First-principles data

Q: What does DFT-HSE06 give for trigonal Pt2InSe3 [P-3m1, no. 164]?
A: The calculated band-gap energy is 0.00 eV.

Q: What does DFT-r2SCAN give for tetragonal Ta3V7O25 [P4/n, no. 85]?
A: The calculated band-gap energy is 1.21 eV.